Simulation summary

Si self-diffusion in bulk diamond-cubic Si, defect charge state 0; DD-PBE0 (remark: not checked against measurements); migration barrier of the Si self-interstitial: 0.30 eV